Q: What does DFT (PBEsol) give for In2GaAl3N6 (R3)?
A: The computed widest gap near the Fermi level is 1.500 eV and the computed gap between filled and empty levels is 1.500 eV.

Task: estimate the N12 result for vanadium-site Ag in D022 vanadium trialuminide (1 of 9 replaced) (remark: doubtful: it includes the strain energy of another functional's geometry).
Answer: substitution energy 2.21 eV